Simulation summary

BN (F-43m), S on N's site next to Si on B's site, charge 0, atom: S with 3 B at 1.78 to 1.79 Å and 1 Si at 2.12 Å, part of the defect by r2SCAN ΔSCF (remark: such values missed their lab check, which had only other elements) => S 2p BE shift referenced to the sulfur-on-nitrogen defect with charge +1 -1.26 eV, initial-state S 2p binding-energy shift with respect to the S_N defect with charge +1 -1.23 eV, final-state component of the S 2p CLS (vs. S_N with q = +1) -0.03 eV